In<sub>6</sub>Ga<sub>4</sub>Te<sub>25</sub> (P4/m, No. 83) by r²SCAN+rVV10 → calculated Kane energy at the minimum direct band gap 1.09 eV
SrAl2C2 (P-3m1) by r2SCAN meta-GGA → theoretical density 3.90 g/cm3, energy above the lowest-energy combination of other phases -6 meV per atom, cohesive energy per atom 5.07 eV atom⁻¹
RbBa<sub>2</sub>SiO<sub>4</sub>F (I4/mcm, No. 140) by r2SCAN meta-GGA → calculated minimum direct band gap 5.19 eV
Sc<sub>3</sub>VB<sub>8</sub> (P6/mmm, No. 191) by r2SCAN meta-GGA → formation energy -0.9 eV atom⁻¹
LiPdCrO<sub>4</sub> (P4<sub>1</sub>22, No. 91), gap: HSE06, wavelength: 589, thickness: 200 by r²SCAN+U with independent particles and HSE06's gap, at long wavelengths → zero-frequency IPA refractive index n(0) 2.40, Δn(ω→0) in the IPA 0.031
WCl<sub>2</sub>F (Cmcm, No. 63) by r²SCAN+U+rVV10 → theoretical density 5.04 g/cm3, energy above the lowest-energy combination of other phases 96 meV per atom
NiCo<sub>2</sub>(AsO<sub>4</sub>)<sub>2</sub> (C2/m, No. 12) by r²SCAN+U → theoretical density 5.42 g/cm3, energy above the lowest-energy combination of other phases 30 meV per atom
antimony selenide (P2<sub>1</sub>/m, No. 11) by r²SCAN+rVV10 → calculated minimum direct band gap 0.62 eV [experiment: Sb2Se3 (phase not stated): smallest direct gap = 1.17 eV (polycrystal, stoichiometric)]